{"formula": "La₂Sc₄Si₃O₂", "sg": "I4/mmm, tetragonal", "xc": "r2SCAN meta-GGA", "magnetic moment per atom [μ_B/atom]": 0.13}
{"formula": "RbCdVCl₆", "sg": "C2, monoclinic", "xc": "r²SCAN+U+rVV10", "magnetic moment per atom [μ_B/atom]": 0.00}